Simulation summary

r²SCAN run on low-density amorphous InGaZnO4 (5.53 g/cm³), O atom (bonded to 2 Ga and 1 Zn; 3.77 Å from the defect) at interstitial H (charge +1; as a hydroxyl; nearest metals Zn at 2.5 Å, In at 2.6 Å, Zn at 2.6 Å, Ga at 2.7 Å and Zn at 2.9 Å) (remark: not checked against measurements; a learned potential made the glass; the structure isn't a minimum in HSE06; includes a lasting rearrangement of the glass; without the cell's charged background, about 0.2 eV higher per unit of positive charge; with the core hole its sign may differ) finished: initial-state oxygen 1s core-electron binding energy minus its mean value in the film without defects = -0.14 eV, change in the atom's initial-state O 1s binding energy on introducing the defect = -0.13 eV